Simulation summary

V3Fe5Zn2 in Pmma was studied in r2SCAN, where its formation energy equals -0.09 eV/atom.
Within r2SCAN+rVV10, Ba2Mn2Be2As2Te3 in I-4m2, tetragonal is found to have a largest atomic moment of 3.90 μB, a magnetisation of 0.00 T and a lead of parallel spins over the best other order of -465 meV per magnetic atom.
beta-manganese(II) tetraborate was studied in r2SCAN+U, where its bulk modulus equals 222 GPa.
InGaV2O6 in Ibca was studied in r2SCAN+U, where its formation energy equals -2.25 eV/atom.